Simulation summary

Q: What does r2SCAN give for a (011)-oriented NbW₄Mo₃ surface in No. 47 (WMo-terminated, with NbW beneath)?
A: The WF is 3.95 eV.

Q: What does r2SCAN give for the (010) facet of strontium magnesium fluoride (SrMgF₄) in No. 63 (terminated by 2 F, with Sr beneath, from the bulk band edges)?
A: The valence band maximum below the vacuum level is 9.25 eV.

Task: estimate the r2SCAN result for the (101̄1) facet of bismuth trifluoride (BiF₃) in No. 165 (F-terminated, with a half-occupied layer of F, a half-occupied layer of F and Bi beneath, from the bulk band edges).
Answer: valence band maximum below the vacuum level 8.55 eV

Task: estimate the r2SCAN with HSE06 band edges result for a V_Sb center in Zn₂Si₂SbAs₃ in No. 5 (remark: further charges may be stable).
Answer: number of unpaired electrons (q = 0) 1 and number of unpaired electrons (q = -1) 0.00

Q: What does r2SCAN with HSE06 band edges give for a F_Te center in marcasite iron ditelluride in No. 58 (remark: further charges may be stable)?
A: The (2-/0) level relative to the valence band maximum is 0.58 eV and the (2-/0) level's depth below the conduction band minimum is 0.51 eV.

Task: estimate the r2SCAN with HSE06 band edges result for a F_O center in Pb₆B₁₀O₂₁ in No. 2 (Wyckoff position 2i (0.45, 0.78, 0.47), at the chemical potential limit that most favours the defect).
Answer: formation energy at the VBM for charge state +1 -1.42 eV, formation energy at the VBM for charge state 0 1.71 eV and formation energy at the VBM for charge state -1 5.88 eV

Q: What does r2SCAN+rVV10 give for a (001)-oriented Ga₄SnSb₂Se surface in No. 121 (terminated by a half-occupied layer of Ga, with 2 Sb beneath, from the bulk band edges)?
A: The valence band maximum below the vacuum level is 4.51 eV.

Q: What does DD-RSH-CAM give for interstitial H in Ca11Al14O32 in C2?
A: The (-/+) level relative to the valence band maximum is 5.80 eV and the (-/+) level's depth below the conduction band minimum is 1.58 eV.